First-principles data

Compound & Symmetry & Method & Remark & Enthalpy of formation [eV/atom] \\
\hline
Ni$_2$TiO$_4$ (nickel orthotitanate) & Fd$\bar{3}$m, #227 & DFT (PBE) & doubtful: it includes the strain energy of another functional's geometry & -1.63 \\
MoTiSe$_2$Te$_2$ & P3m1, #156 & rev-vdW-DF2 & - & -0.62 \\
RuNiAl4 & R-3m & DFT (PBE) & - & -0.37 \\
cadmium mercury nickel oxide (CdHgNi$_4$O$_8$) & F$\bar{4}$3m, #216 & DFT (PBE) & doubtful: it includes the strain energy of another functional's geometry & -0.68 \\
BaNi3Tl6 & Cmcm & DFT (PBE) & - & -0.01 \\
InSbPAs & Pmm2, #25 & r2SCAN meta-GGA & doubtful: it relaxed to a cell whose proportions differ from the given one's by over 8% & -0.03 \\
Hf3Ti4N7 & C2/m & r2SCAN meta-GGA & - & -1.90 \\
TaNbC & P2/m & DFT (PBE) & - & -0.60 \\